Computed values

At the rev-vdW-DF2 level, the fragmentation of surface-bound CH3C(CH2)N into CH3CN and CH2 adsorbates on Si-terminated CoSi2(111) after preadsorption of 2.7 × 10¹⁴ Co atoms/cm² (1.12 nm² cell) shows a C-C distance in the transition state (breaking bond) of 2.05 Å, a magnitude of the transition state's imaginary frequency (rigid slab) of 261 cm-1, a net Bader charge on the adsorbate in the transition state of -1.39 e and a zero-point correction to the forward barrier of -0.09 eV.